{"compound": "trigonal In₂B₄PSb₅", "space_group": "P3m1", "system": "biaxial ε∥ = +1.5%, (0001) plane", "method": "HSE", "calculated Eg [eV]": 0.00}
{"compound": "HfWSe4", "space_group": "P2/m", "system": "+2.25% biaxial strain in the (001) plane, other dimensions held", "method": "r2SCAN+rVV10", "calculated Eg [eV]": 0.00}